{"formula": "amorphous 3:2:1 indium-gallium-zinc oxide", "case": "O atom (bonded to 3 In; to 4 In without the defect; 2.91 Å from the defect) at interstitial H (charge -1; as a hydroxyl; nearest metals Ga at 2.3 Å, Zn at 2.5 Å, Ga at 2.6 Å, In at 2.8 Å and In at 2.8 Å)", "xc": "r²SCAN", "remark": "such values missed their lab check; a learned potential made the glass; metals trap two of the electrons, and in HSE06 such forms are almost never as stable as charge +1; includes a lasting rearrangement of the glass", "C_Q(¹⁷O) [MHz]": 5.30, "asymmetry ηQ of the quadrupole coupling tensor": 0.12}
{"formula": "isolated neutral K–I atom pair", "case": "lowest electronic state found, interaction energy divided by the bare nuclear Coulomb repulsion", "xc": "scalar-relativistic r2SCAN", "remark": "not checked against measurements", "Coulomb screening function at an internuclear distance of 2 Å": 0.000560, "Coulomb screening function at an internuclear distance of 2.2 Å": 3.67e-05, "Coulomb screening function at an internuclear distance of 2.4 Å": -0.000307, "Coulomb screening function at an internuclear distance of 2.6 Å": -0.000526}
{"formula": "interstitial H in amorphous InGaZnO4 of low density (4.75 g/cm³)", "case": "168-atom sample no. 7", "xc": "HSE06 + transition-state theory with r2SCAN prefactors", "remark": "a learned potential made the glass; the activation energy is too high, to judge by measurements", "log10 of the defect diffusion coefficient in cm²/s at 100 °C, with the Fermi level at the CBM and trapping at charge -1": -22.6, "log10 of the defect diffusion coefficient in cm²/s at 200 °C, with the Fermi level at the CBM and trapping at charge -1": -18.0, "log10 of the defect diffusion coefficient in cm²/s at 300 °C, with the Fermi level at the CBM and trapping at charge -1": -15.0, "log10 of the defect diffusion coefficient in cm²/s at 400 °C, with the Fermi level at the CBM and trapping at charge -1": -13.0}
{"formula": "gas-phase dissociative ionization e⁻ + TiCl3(OMe) → TiCl2(OMe) + Cl⁺ + 2 e⁻", "xc": "PBE0-D3(BJ)//ωB97X-D3(BJ)", "remark": "not checked against measurements", "thermochemical threshold at 0 K [eV]": 16.92}
{"formula": "gas-phase dissociative ionization e⁻ + Zr(OiPr)4 → Zr(OiPr)3 + OiPr⁺ (rearranged) + 2 e⁻", "xc": "r2SCAN-D4//ωB97X-D3(BJ)", "remark": "not checked against measurements", "thermochemical threshold at 0 K [eV]": 10.40}
{"formula": "electron-impact cracking of BHF gas to BF⁺ + H + 2e⁻", "xc": "CCSD(T)//ωB97X-D3(BJ)", "remark": "not checked against measurements", "thermochemical threshold at 0 K [eV]": 13.06}
{"formula": "bare TiN(100) surface", "case": "reaction [C4H10O3Si]H* + MoO2Cl2 → [C4H10O3Si]MoOCl2(OH)* at a full inhibitor layer of butyltrihydroxysilane (bound by Si(nBu)(OH)3 → SiC4H11O3* + ½ H2; 5.6 per nm²), less one molecule per cell,, surface cell area 1.78 nm²", "xc": "optB88-vdW//r2SCAN+rVV10", "remark": "not checked against measurements; the top may be a constrained point on the way into the layer", "apparent activation energy relative to the separated reactants [eV]": -0.42}
{"formula": "F⁻ production by DEA to gas-phase SiHFClI with SiHClI as the neutral fragment", "xc": "CCSD(T)//ωB97X-D3(BJ)", "remark": "not checked against measurements", "thermochemical threshold at 0 K [eV]": 3.17}
{"formula": "bare molybdenum(110)", "case": "reaction [C4H9S]* + AlEt3 → Et* + [C4H9S]AlEt2 (AlEt3 = triethylaluminium) at a full inhibitor layer of butanethiol (bound by BuSH → C4H9S* + ½ H2; 5.9 per nm²), less one molecule per cell,, surface cell area 1.54 nm²", "xc": "optB88-vdW//r2SCAN+rVV10", "remark": "not checked against measurements", "energy of the adsorbed products relative to the separated reactants [eV]": 0.82}
{"formula": "dissociative electron attachment to gas-phase VO(NH2) producing VO⁻ and NH2", "xc": "PBE0-D3(BJ)//ωB97X-D3(BJ)", "remark": "not checked against measurements", "thermochemical threshold at 0 K [eV]": 2.23}
{"formula": "ruthenium", "sg": "P6_3/mmc", "case": "Ta substituting for Ru at the I1 intrinsic stacking fault on (0001)", "xc": "PBEsol on r2SCAN geometries", "remark": "not checked against measurements", "segregation energy at the site closest to the fault plane (negative = bound) [eV]": -0.197}
{"formula": "α-Al2O3", "sg": "R-3c", "case": "Cr on Al's site, in its lowest form at each charge", "xc": "r²SCAN", "remark": "the supercell may bias an open shell's anisotropy; not checked against measurements", "linear strain dependence of the formation energy under in-plane biaxial tension on (001), defect charge +1, Fermi level pinned at the valence band edge [meV/%]": 26, "dE_f/dε (uniaxial stress ∥ [100], tensile ε > 0, q = +1, EF = E_VBM) [meV/%]": 9}